First-principles data

Crystal	Symmetry	Case	Functional	Remark	WF [eV]	lab value
Li2RhPtGa4	R-3m	(10-10) surface, 3.8 Å film	r2SCAN	-	3.8	-
titanium oxide (Ti2O)	-	(10-10) film, ~10 Å thick	PW91	-	3.6	-
cobalt nickel germanide (CoNiGe2)	Pmn21	(100) facet, t_film = 6.8 Å	PBE	-	4.5	-
rock salt YSb(001) slab	-	t_film = 12.4 Å	revPBE	-	4.0	-
PtNiGe2	Pmn21	(100) surface, 5.4 Å film	r2SCAN	-	4.7	-
gold copper antimonide (AuCuSb2)	-	(10-10) film, ~11 Å thick	PBE+D3	-	4.3	-
4H-Ag	P63/mmc	(0001) surface, 7.0 Å film	PBEsol	doubtful	4.6	Ag (Fm-3m): work function 4.31 eV (zero-temperature intercept of linear fit in T)
ordered NbAs0.5P0.5(010) slab	Imm2	t_film = 6.8 Å	PBEsol	-	4.7	-